Simulation summary

Formula, Space group, Case, Theory, Remark, Result
HgSnAs2, I-42d, -, r²SCAN+rVV10, -, formation energy from the elements -0.04 eV atom⁻¹
BiTeS₃(111) surface, P2₁/m, -, r²SCAN+rVV10, perhaps lowered by a distortion, surface energy per unit area 0.12 J m⁻²
Cu₂MgSiS₄, I-42m, -, r²SCANh, -, net spin moment 0.00 Bohr magnetons per atom
Cs2HgSbBr6, Fm-3m, (211) surface, r²SCAN+rVV10, -, surface energy per unit area 0.15 J m⁻²
phoenicochroite (Pb₂CrO₅), -, -, r²SCAN0, without LO-TO splitting, ω_max(Γ) 967 cm^-1
Ag2MgGeTe4, I-4, temperature: 300, r²SCAN, -, lattice thermal conductivity κL in the c direction at 300 K from the phonon BTE with the r2SCAN functional 1.08 W/mK; r2SCAN isotope effect P = (κ_pure − κ_nat)/κ_nat on the lattice thermal conductivity at 300 K 0.6 %
TaNiPt₂, Pmmn, -, r²SCAN, -, current spin polarization (I_maj − I_min)/(I_maj + I_min) 0.00 %; minimum plasma frequency over all directions 2.64 eV; free-carrier plasma frequency along the direction where it is highest 4.67 eV; ρλ product 15.1 10⁻¹⁶ Ω m²; best-axis resistivity scaling figure of merit ρ0 × λ 11.0 10⁻¹⁶ Ω m²; product of bulk resistivity and mean free path along the least favourable axis 32.9 10⁻¹⁶ Ω m²
Pd₂InGa(10-10) surface, P6₃/mmc, -, r²SCAN, -, surface energy per unit area 1.27 J m⁻²